Simulation summary

When a lithium dopant on an indium site (Li$_\text{In}$) in cubic indium oxide (charge 0, on the In site with 6 O at 2.13 to 2.23 Å, atom: Li with 6 O at 2.10 to 2.24 Å, part of the defect) is calculated with PBEsol ΔSCF on r²SCAN geometries (remark: such values missed their lab check, which had only other elements), the Li 1s core-level binding energy shift relative to substitutional Li on the In site in charge state -2 is 0.51 eV.

We ran r2SCAN on an In atom (neighbours O at 2.05, 2.08, 2.13, 2.20 and 2.26 Å; nearest metal Zn at 3.10 Å; 2.15 Å from the defect) at an O vacancy (charge +2; the missing O was bonded to 2 In, 1 Ga and 1 Zn; nearest metals Ga at 2.0 Å, Zn at 2.0 Å, In at 2.2 Å, In at 2.7 Å and In at 2.8 Å) in low-density a-InGaZnO$_4$ model with ρ = 5.53 g·cm⁻³ (remark: not checked against measurements; a learned potential made the glass; without the cell's charged background, about 0.2 eV higher per unit of positive charge; with the core hole its sign may differ) and found that its initial-state In 1s core-level shift (CLS) from the mean In binding energy in the defect-free film is 0.65 eV and its In 1s BE shift (initial state only, same atom, defective minus pristine) is 0.70 eV.

When Ti solute atom at the Σ3 (112) symmetric tilt grain boundary about [1$\bar{1}$0] in fcc Rh (one solute atom per 0.71 nm²) is calculated with RPBE (remark: only its sign in r2SCAN was checked against measurements), the Rice-Wang change in work of separation per solute atom, solute at its most stable site on either fracture surface (negative if embrittling) is -0.32 eV.

When Y on Hf's site in monoclinic HfO2 [P21/c] (charge +1, spin 1, about C1 symmetry, nucleus: Y with 7 O at 2.17 to 2.36 Å, part of the defect, 2.36 Å from the atom with the most spin) is calculated with HSE06 (remark: a lower, rearranged state exists; the isotropic part lacks core polarization), the A$_{iso}$(⁸⁹Y) is -0.56 MHz and the ⁸⁹Y uniaxial hyperfine constant (A∥ − a$_{iso}$)/2 is -0.84 MHz.

When the reaction NH2N* → NHN* + H* on Ni(111) is calculated with harmonic transition-state theory on RPBE//rev-vdW-DF2, the log10 of the forward rate coefficient in s⁻¹ at 200 °C is 0.4, the log10 of the forward rate coefficient in s⁻¹ at 300 °C is 2.5, the log10 of the forward rate coefficient in s⁻¹ at 400 °C is 4.1 and the log10 of the backward rate constant in site⁻¹ s⁻¹ at 300 °C and unit coverages is 2.9.

We ran r2SCAN on an aluminum substitutional next to an aluminum substitutional (Al$_\text{Si}$–Al$_\text{Si}$) in diamond cubic silicon [Fd$\bar{3}$m] (in its lowest form at each charge) (remark: the pair may not be bound) and found that its V$_{rel}$ (q = -2, E$_F$ = VBM) is 10.7 Å³, its trace of the relaxation volume tensor for q = -2, E$_F$ at the CBM is 16.4 Å³, its dΔE_f/dε for (001) in-plane biaxial strain (positive in tension), q = -2, ε$_F$ = 0 at the VBM is -82 meV/% and its formation energy change per unit tensile strain under [110] uniaxial stress, q = -2, E$_F$ at the valence band maximum is -38 meV/%.

We ran r²SCAN on r²SCAN+rVV10 geometries on an O atom (bonded to 2 H, and to Al of the surface) of intact adsorbed H2O on bare α-Al$_2$O$_3$ (0001) substrate (coverage 0.73 per nm²) and found that its ground-state Bader charge of O is -1.33 e, its Bader charge on O in the core-hole state, including the charge of the hole is -1.04 e and its Bader electron gain ΔN of the adsorbate in response to core ionization (overestimates the transferred charge) is 0.17.

We ran RPBE//rev-vdW-DF2 on the reaction CH3C(CH2)CH3* → CH3C(CH2)CH2* + H* on Al-terminated RuAl(100) precovered with 1.9 tmm per nm² (1.07 nm² cell, tmm: trimethylenemethane) (remark: any barrier to entering the layer is left out) and found that its apparent activation energy relative to the gas-phase reactant is 1.44 eV.

We ran HSE06 at r²SCAN's lattice on silicon on the nitrogen site next to a magnesium dopant on a silicon site (Si$_\text{N}$–Mg$_\text{Si}$) in beta-silicon nitride (charge -2, C1 but nearly Cs symmetry, local vibrational mode: the highest of 4 found about its light atoms, mostly of atoms other than the defect's Mg) (remark: further local modes may be missing) and found that its vibrational frequency in the harmonic approximation is 1218 cm^-1.

We ran r²SCAN+rVV10 on rescaled rev-vdW-DF2 geometries on a single Sb-for-Ir substitution 0.8 Å under the terminating Si plane of IrSi(011) (axes b < a < c, Sb relaxes off the site) (remark: the same calculation in rev-vdW-DF2 missed its lab check on pure metals; metastable, as the impurity lies lower away from the site) and found that its substitution energy E$_{sub}$ with SbH$_3$ gas minus 3/2 H$_2$ as the Sb reservoir and solid Ir as the Ir reservoir is -0.73 eV.

When SiBr$_2$I* → SiBrI* + Br* on the Si-terminated Mo$_3$Si(110) surface is calculated with optB88-vdW//rev-vdW-DF2 (remark: not checked against measurements), the ΔE of reaction with adsorbates at infinite separation is 0.10 eV.

When 4H-SiC (P63mc) with N on 2.78% of the Si sites (1.3×10²¹ cm⁻³) (periodic array of neutral dopants, site beside 4 C (quasi-cubic), at the undoped r2SCAN lattice, site symmetry m, no spin-orbit coupling) is calculated with HSE06 on r²SCAN geometries (remark: not checked against measurements; another form is close in energy, and other methods may prefer it), the total spin moment per impurity is 1 Bohr magnetons, the local spin moment m_N is 0.23 Bohr magnetons and the magnetic moment on the atoms neighboring N is 0.28 Bohr magnetons.